Calculated properties

According to DFT-PBEsol, rhombohedral Be₃Zn₂Se₂Te₃ (space group R3m, rhombohedral) has a lowest optical phonon at the zone centre (negative if imaginary) of 38.37 cm⁻¹.
According to DFT-r2SCAN, trigonal MgP₂O₆ (space group P-31m, trigonal) has a volume of 8.7 Å³/atom.
At the DFT-PBEsol level, tetragonal Ba₂RuSnO₆ (space group P4/mmm, tetragonal) shows a bulk modulus of 160 GPa.
At the GW (G0W0 from r2SCAN) level, monoclinic SrZnAl₂O₅ (space group C2, monoclinic) shows a computed band gap of 5.05 eV.
At the DFT-PBEsol level, orthorhombic VPd₂Zn (space group Cmmm, orthorhombic) shows a volume of 13.7 Å³/atom.
At the DFT-r2SCAN level, RbBiIn2I6 (space group R3) (remark: without LO-TO splitting) shows a highest zone-center phonon of 106 cm-1.
According to DFT (LDA), orthorhombic Mo₃RhAl₄ (space group Cmmm, orthorhombic) (in the Ru₃RhAl₄ lattice) has a density of states within about 0.2 eV of the Fermi level of 0.672 states/eV per atom.
At the DD-RSH-CAM level, Na2AcLaSe4 (space group P2/m) (on the lattice of Na2AcYSe4) shows a computed smallest direct gap of 3.326 eV.
According to r2SCAN+D3(BJ), Nb3Mo2 (space group I4/mmm) has a volume of 16.7 Å³/atom.
At the DFT-HSE06 level, orthorhombic GaAl₂As₂Sb (space group Imm2, orthorhombic) shows a computed smallest direct gap of 1.719 eV.
At the DFT-PBEsol level, L21 Co₂FeAl shows a volume of 11.1 Å³/atom.
According to DFT-r2SCAN, LiSr2AgSb2 (space group P-6m2) has a density of 5.193 g/cm³, a mean distance to the nearest neighbour of 3.009 Å, a lattice constant a of 4.785 Å, a lattice constant c of 8.603 Å and a mean distance from the Sb site to its 3 nearest neighbours of 2.763 Å.
At the DFT-r2SCAN level, trigonal LiInTe₂ (space group P3m1, trigonal) shows a volume of 30.0 Å³/atom.
At the LDA (VWN)+SOC level, Ti3TaC (space group Pm-3m) shows a density of states within about 0.2 eV of the Fermi level of 1.001 states/eV per atom.
According to DFT-HSE06, monoclinic Ca₂PdPtH₈ (space group C2/m, monoclinic) has a computed band gap of 1.78 eV.
According to PET-MAD-S 1.6+D3(BJ) (machine-learned potential), Mg2CdHg4S7 (space group R3m) (+1% biaxial strain in the (0001) plane) has an energy relative to the unstrained cell of 1.342 meV/atom and a mean in-plane stress, positive in tension of 0.872 GPa.